According to HSE06, orthorhombic SnInCu (space group No. 46) (remark: without LO-TO splitting) has a highest phonon wavenumber at q = 0 (without LO–TO splitting) of 150 cm-1.
At the r2SCAN+D4 level, cubic ordered MgZn$_{0.25}$Cd$_{0.75}$In (space group No. 215) shows an atomic volume of 23.8 A^3/atom.
Experimentally, unstrained As2Se3 (phase not stated) has a smallest direct gap of 2.0 eV (single crystal, 300 K, optical absorption). According to HSE12, monoclinic diarsenic triselenide (space group No. 14) (+1.5% equibiaxial strain in (010)) has a theoretical smallest valence-to-conduction band gap at the same k-point of 2.568 eV.
According to r²SCAN, YHfRuIr (space group I4/mmm) has a ΔH$_f$ of -0.83 eV per atom.
According to HSE06, Ba2Ag2SeTeF2 (space group P4mm) (+3% biaxial strain in the (100) plane) has an atomic volume of 24.9 A^3/atom.
In experiments on Zn4InGaO7 (amorphous), the optical gap is 2.85 eV (298 K, nominal target composition, film Zn content differs, Tauc plot). At the HSE06 level, Zn4InGaO7 (space group P63/mmc) (-1.2% biaxial strain in the (11-20) plane) shows a theoretical energy gap of 2.81 eV.
At the PBEsol+D3 level, ZnO2 (space group Pa-3) shows an atomic volume of 9.5 A^3/atom.
At the HSE06 level, monoclinic ordered In$_{0.25}$Ga$_{0.5}$Al$_{0.25}$P$_{0.5}$As$_{0.5}$ (space group No. 8) shows a theoretical energy gap of 1.72 eV.